First-principles data

formula & space group & functional & ΔH$_f$ [eV/atom] \\
\hline
monoclinic Fr$_2$S$_8$U$_3$ & C2/m & r2SCAN+rVV10 & -1.61 \\